Calculated properties

* CaBeF4 in I41/amd: HSE06 hybrid DFT E_form -3.78 eV atom⁻¹
* InCs4SbCl12 in P4/mmm: r2SCAN+rVV10 E_form -1.79 eV atom⁻¹